We ran LDA on hexagonal ScRuGa (space group P-62m) and found that its density of states within about 0.4 eV of the Fermi energy is 0.563 states/eV per atom.